Calculated properties

## SrPbTi2O6 (I-42m), +1% biaxial strain in the (001) plane
BLYP results
calculated energy band gap: 1.97 eV
experiment: Pb0.5Sr0.5TiO3 (alloy): optical gap = 3.55 eV (film)

## Zn2SiGeAs4 (Pc)
MS2 results
calculated energy band gap: 0.92 eV